Computed values

monoclinic MgCdSSe [Cm, #8], Na substitutional on Mg (NaMg) (next to 1 S and 3 Se), sublattice concentration 1/8 / r2SCAN+D3(BJ)-ATM (remark: doubtful: the moment doesn't fit the electron count, so bands are partly filled on this k-mesh) / computed widest gap near the Fermi level: 1.897 eV / computed gap between filled and empty levels: 0.000 eV
trigonal MgCd2Zn3Se6 [P3m1, #156], neutral Se monovacancy (VSe) (site 2 of 6), supercell size: 36 atoms / PBEsol0 / computed widest gap near the Fermi level: 2.698 eV / computed gap between filled and empty levels: 2.698 eV
monoclinic In5Al2NP6 [Cm, #8], Cd substitutional on In (CdIn) (site 1 of 5), dopant: Cd, 10% / DFT-LDA / computed widest gap near the Fermi level: 0.401 eV / computed gap between filled and empty levels: 0.000 eV
KP2BiSe6 [P21], neutral Se vacancy (site 6 of 6), 40-atom cell / DFT-LDA / computed widest gap near the Fermi level: 1.180 eV / computed gap between filled and empty levels: 1.180 eV